Q: What does HSE06-D3(BJ)//r2SCAN+rVV10 give for the reaction O-H* + Hf(NMe2)4 → O-Hf(NMe2)3* + HNMe2 (Hf(NMe2)4 = tetrakis(dimethylamido)hafnium) at a full inhibitor layer of butylamine (bound by BuNH2 + OH* → C4H10N* + H2O; 4.2 per nm²) on amorphous HfO2 film surface with an areal OH density of 6.7/nm² (surface cell area 1.19 nm²) (remark: not checked against measurements; a surface atom is drawn up, over an unknown barrier; an unconfirmed saddle; one patch of a glass that a learned potential made)?
A: The transition-state energy referenced to the reactants at infinite separation is 1.86 eV, the activation barrier relative to the adsorbed state is 2.64 eV and the transition-state destabilization by the inhibitor (positive if raised), inhibited minus uninhibited surface at their respective best sites is 3.91 eV.

Measurements on CoF3 (rhombic) find a formation enthalpy of -811 kJ/mol.
Task: estimate the RPBE//rev-vdW-DF2 result for CoF3 in #167 (remark: not checked against measurements; open d shells are described poorly without a U).
Answer: formation energy from the elements -1.6 eV/atom

Q: What does r2SCAN on r2SCAN+rVV10 geometries give for a Hf atom (bonded to 3 N and C, and to Ru and Al of the surface) of intact adsorbed HfCp(NMe2)3 on clean RuAl(110) (coverage = 1.00/nm2) (remark: partly dissociated, with a bond stretched by over 18%; at best metastable, as a reacted form is lower)?
A: The Q_Bader of Hf (ground state) is 2.14 e, the Bader charge on core-ionised Hf, counting the hole's positive charge is 1.91 e and the extra electrons in the adsorbate's Bader volumes with the core hole relative to the ground state (overestimate of charge transfer) is 0.99.

Q: What does rev-vdW-DF2 give for the reaction Hf(N(CH3)2)4(NH)* → Hf(N(CH3)2)4* + NH* on Hf/N-terminated HfN(100) (remark: this method missed its lab check; the program warned about an electronic state)?
A: The E_a from the adsorbed reactant is 1.94 eV.